First-principles data

Q: What does PBEsol give for TiPdSi2 (100) (space group Pmn2_1) (5.9 Å thick film)?
A: The electron work function is 4.61 eV.

Experiment gives Hg (solid, R-3m) a work function of 4.43 eV (polycrystal, 173 K).
Q: What does LDA give for β-Hg (101) (12.5 Å thick film)?
A: The electron work function is 3.43 eV.

Task: estimate the PBE+D3(BJ) result for a two-dimensional structure of MoSTe (space group P6_3mc) (number of layers: 2) (remark: doubtful).
Answer: electron work function 3.28 eV

Q: What does PBEsol give for a slab cut parallel to the (010) plane of FeNiB2 (slab thickness of about 7 Å, indexed in the ordered cell, Fe atoms nearest the surface replaced with Pd)?
A: The electron work function is 4.94 eV.

Task: estimate the PBEsol result for the (001) surface of CrB-type CaSi (space group Cmcm) (3.9 Å film).
Answer: electron work function 2.84 eV

Q: What does PBEsol give for Fe2CoNi (110) (space group Pmmm) (4.1 Å thick film)?
A: The electron work function is 4.71 eV.

Task: estimate the PBEsol result for the (110) surface of B2 ScRh (space group Pm-3m) (13.5 Å film).
Answer: electron work function 4.06 eV

Task: estimate the r²SCAN+rVV10 result for Hf4CN (010) (space group Cmmm) (15.2 Å thick film).
Answer: electron work function 3.58 eV